First-principles data

DFT (PBEsol) run on wurtzite Al0.67Sc0.33N alloyed with Hf at 4.17% of the metal sites and C at 4.17% of the non-metal sites, unstressed, disorder represented by a single Al30Sc16Hf2C2N46 quasirandom cell finished: longitudinal sound speed along c at open circuit = 7.87 km/s
hybrid DFT (HSE06) run on Lu-doped wurtzite Al0.83Sc0.17N with Lu on 16.7% of cation sites, unstressed, disorder represented by a single Al32Sc8Lu8N48 quasirandom cell finished: longitudinal sound speed along c at open circuit = 7.48 km/s
DFT (LDA) run on calcium- and silicon-codoped wurtzite GaN, with 8.33% and 8.33% of cation sites occupied, respectively, unstressed, disorder represented by a single Ga40Ca4Si4N48 quasirandom cell (remark: not checked against measurements) finished: longitudinal sound speed along c at open circuit = 7.86 km/s
DFT (LDA) run on In-doped wurtzite AlN with In on 8.33% of cation sites, (0001) film, equibiaxial strain -3%, one SQS realization, cell contents Al44In4N48 (remark: not checked against measurements) finished: longitudinal sound speed along c at open circuit = 10.78 km/s
hybrid DFT (HSE06) run on calcium- and hafnium-codoped wurtzite AlN, with 8.33% and 8.33% of cation sites occupied, respectively, unstressed, disorder represented by a single Al40Ca4Hf4N48 quasirandom cell finished: longitudinal sound speed along c at open circuit = 8.86 km/s
DFT (LDA) run on La-doped wurtzite Al0.67Sc0.33N with La on 8.33% of cation sites, (0001) film, equibiaxial strain +2%, one SQS realization, cell contents Al28Sc16La4N48 (remark: not checked against measurements) finished: longitudinal sound speed along c at open circuit = 7.76 km/s
DFT (r2SCAN) run on wurtzite AlN with Er on 25% of the cation sites, stress-free, one quasi-random Al36Er12N48 cell finished: longitudinal sound speed along c at open circuit = 7.49 km/s
DFT (LDA) run on Cd-doped wurtzite ZnO with Cd on 4.17% of cation sites, unstressed, disorder represented by a single Zn46Cd2O48 quasirandom cell (remark: not checked against measurements) finished: longitudinal sound speed along c at open circuit = 6.46 km/s
DFT (LDA) run on Ga-doped wurtzite Al0.67Sc0.33N with Ga on 16.7% of cation sites, (0001) film, equibiaxial strain -2%, one SQS realization, cell contents Al24Sc16Ga8N48 (remark: not checked against measurements) finished: longitudinal sound speed along c at open circuit = 8.48 km/s
DFT (r2SCAN) run on B-doped wurtzite Al0.67Sc0.33N with B on 16.7% of cation sites, (0001) film, equibiaxial strain +2%, one SQS realization, cell contents Al24Sc16B8N48 (remark: not checked against measurements) finished: longitudinal sound speed along c at open circuit = 8.19 km/s
hybrid DFT (HSE06) run on lithium- and aluminum-codoped wurtzite ZnO, with 25% and 25% of cation sites occupied, respectively, unstressed, disorder represented by a single Zn24Li12Al12O48 quasirandom cell (remark: not checked against measurements) finished: longitudinal sound speed along c at open circuit = 6.71 km/s
hybrid DFT (HSE06) run on zinc- and silicon-codoped wurtzite GaN, with 8.33% and 8.33% of cation sites occupied, respectively, unstressed, disorder represented by a single Ga40Zn4Si4N48 quasirandom cell (remark: not checked against measurements) finished: longitudinal sound speed along c at open circuit = 8.19 km/s